Calculated properties

Compound; System; Functional; Remark; Result
cubic SrTiO₃ (Pm-3m) doped with Si on 12.5% of the Ti sites (2.1×10²¹ cm⁻³); neutral dopants arranged periodically, fixed undoped r2SCAN cell, without spin-orbit interaction; HSE06 on r2SCAN geometries; not checked against measurements; "doping-induced shift of the lowest VBM-derived level -0.002 eV; lowest-sublevel spectral weight of the split valence band edge E_v 21 %; energy shift upon doping of the second-lowest component of the split valence band maximum 0.151 eV; spectral weight carried by the second-lowest component of the split valence band maximum 78 %"
anatase TiO2 (I41/amd) with Si on 3.12% of the Ti sites (9.1×10²⁰ cm⁻³); periodic array of neutral dopants, at the undoped r2SCAN lattice, no spin-orbit coupling; LAK on r2SCAN geometries; not checked against measurements; "doping-induced shift of the lowest VBM-derived level -0.049 eV; lowest-sublevel spectral weight of the split valence band edge E_v 47 %; energy shift upon doping of the second-lowest component of the split valence band maximum 0.109 eV; spectral weight carried by the second-lowest component of the split valence band maximum 48 %"
orthorhombic Pmc2₁ MgZnO₂ with Ce at 2.6×10²¹ cm⁻³ on 12.5% of Zn sites; chemically ordered alloy, periodic neutral impurities, r2SCAN lattice of the undoped host, spin-orbit coupling neglected; TASK on r2SCAN geometries; "not checked against measurements; its carriers are neither clearly free nor bound"; "doping-induced shift of the lowest level of the split valence band edge (minority spin) -0.489 eV; minority-spin spectral weight carried by the lowest level arising from the splitting of the valence band maximum (VBM) 8 %; minority-spin VB edge shift (doped − undoped), second-lowest split level -0.093 eV; VBM spectral weight in the second lowest of its split levels (minority spin) 77 %"
3C-SiC:Tl (F-43m, [Tl] = 1.5×10²¹ cm⁻³, 3.12% of C sites); neutral dopants arranged periodically, fixed undoped r2SCAN cell, without spin-orbit interaction; TASK on r2SCAN geometries; not checked against measurements; "doping-induced energy shift of the lowest VBM sublevel, majority spin -0.301 eV; spectral weight of the lowest level of the split valence band edge (majority spin) 80 %; doping-induced shift of the second-lowest level of the split valence band edge (majority spin) 1.771 eV; share of the valence-band-edge spectral weight in its second-lowest split component (majority spin) 15 %"